| Crystal | Space group | Case | Functional | Remark | Result |
|---|---|---|---|---|---|
| cesium bromide (CsBr) | #194 | (10-10)-oriented surface, 12.9 Å film | PBEsol+SOC | - | CBM depth below vacuum 0.96 eV |
| Ge3N4 | P31c | Re substituting for Ge (site 2 of 2), 1 in 12 | DFT-HSE06 | doubtful: two programs disagree under PBEsol | substitution energy E_sub 3.11 eV |
| Ga2In3Mg4 | - | (110) surface slab, about 8 Å thick (on the ordered crystal's own axes), with Al for the outermost In | DFT (LDA) | - | calculated Eg 0.00 eV |
| RhPtPd4 | C2/m | (001) surface, 4.2 Å film | HSE12 | - | work function φ 5.23 eV |
| Mg4PtCu | I422 | neutral Pt-on-Cu antisite, 48-atom cell, from the pure elements | DFT-r2SCAN | - | defect formation energy -1.81 eV |
| CSi4Sn | #44 | - | PBEsol+D3 | - | calculated Eg 0.00 eV |
| CsCuF3(1 0 1) surface | #127 | 8.4 Å film | r2SCAN+D3(BJ) | - | max. atomic spin moment ms 0.770 μ_B |
| Ge2HfNi3 | #194 | - | DFT-r2SCAN | - | unit-cell edge length a 4.043 Å; lattice constant c 11.29 Å |
| ordered Li3As0.5Sb0.5(11-20) surface | #187 | 4.5 Å film | mBEEF | doubtful: it includes the strain energy of another functional's geometry | surface energy σ 0.47 J/m^2 |
| InSSc2 | #160 | - | rev-vdW-DF2 | - | density of states within about 0.2 eV of the Fermi energy 0.581 states/eV per atom; avg. Fermi velocity vF 3.397 10⁵ m/s |
| Bi3InSb2Te9 | #8 | freestanding sheet, 1 layer | rVV10 | - | hole eff. mass (directional harmonic avg.) 0.554 m_e |
| SrMg5Te5Se | Cm | - | DFT-r2SCAN | - | electron effective mass m* 0.31 m_e |